Calculated properties

We ran hybrid DFT (HSE06) on Co5Al2In [I4/mmm] (remark: doubtful: the cell and its end members may not have kept one structure) and found that its ΔH_mix relative to Co5Al3 (Im-3m) and Co5In3 (Im-3m) is 63.46 meV per atom.